DFT results

- Ba2Pd2Al (space group Fdd2), (111) surface, another cut: r²SCAN γ_surf 0.61 J/m^2
- AuMo6S8 (space group R-3, #148), (21-31) surface: r²SCAN γ_surf 0.62 J/m^2
- LaGaGe (space group I41md, #109), (112) surface: r²SCAN γ_surf 0.79 J/m^2
- RbCaAs (space group P4/nmm, #129), (001) surface: r2SCAN+rVV10 γ_surf 0.26 J/m^2
- BaPr3Ni4 (space group P2/c, #13), (010) surface, spin polarisation off: r²SCAN γ_surf 0.29 J/m^2
- Ta2SiB2 (space group Cmmm), (010) surface: r2SCAN+rVV10 γ_surf 0.60 J/m^2
- hafnium diarsenide (space group Pnma, #62), (210) surface: r²SCAN γ_surf 0.97 J/m^2
- DyMgSi (space group Pnma, #62), (001) surface: r²SCAN γ_surf 1.17 J/m^2
- KZnP (space group P63/mmc), (0001) surface, another cut: r2SCAN+rVV10 (remark: may be polar) γ_surf 1.02 J/m^2
- LiPd2Pb (space group Fm-3m, #225), (331) surface: r²SCAN γ_surf 0.83 J/m^2
- nickel sulphide (space group F-43m, #216), (111) surface, spin polarisation off: PBE γ_surf 0.27 J/m^2
- CeAsH (space group P63/mmc, #194), (10-13) surface: r2SCAN+rVV10 (remark: may be polar) γ_surf 1.37 J/m^2